Calculated properties

We ran HSEsol on TiNbMoCu (F-43m) (+1% biaxial strain in the (001) plane) and found that its lowest optical-branch frequency at the BZ center (negative for an imaginary mode) is 175.1 1/cm.
We ran PET-OMat-S (machine-learned potential) on orthorhombic yttrium rhodium antimonide (Y$_{2}$Rh$_{2}$Sb) (No. 71) and found that its formation energy from the elements is -0.90 eV/atom.
We ran HSE06 on Ti2Ru3Al (P4/mmm) (+3.6% biaxial strain in the (001) plane, other dimensions held) (remark: doubtful) and found that its DOS near E$_{F}$ (about ±0.2 eV) is 0.346 states/eV per atom.
We ran PBEsol on trigonal thallium indium ruthenium hydride (TlInRuH$_{6}$) (No. 149) (remark: doubtful) and found that its c lattice constant is 5.824 Å and its average nearest-neighbor distance at the 6-coordinate Tl site is 2.387 Å.